Y2SnS (R-3m, no. 166) by r2SCAN meta-GGA -> shear modulus 26.1 GPa, Young's modulus 69.2 GPa, Poisson ratio 0.33, density 5.32 g/cm³, hydrostatic bulk modulus 65.4 GPa, universal anisotropy index 5.2
Ta3V2Ga3 (P63/mcm, no. 193) by r2SCAN meta-GGA -> net moment 0.00 μB per atom
Fe2Pd(P2O7)2 (P21/c, no. 14) by r²SCAN+U -> energy of formation -2.13 eV per atom
NaBa4F10 (C2/m, no. 12) by r²SCAN shifted to the HSE06 gap -> refractive index at long wavelengths 1.50, electronic permittivity 2.24, refractive index at 589 nm 1.51, birefringence at long wavelengths 0.092, birefringence at 589 nm 0.111, Abbe number 42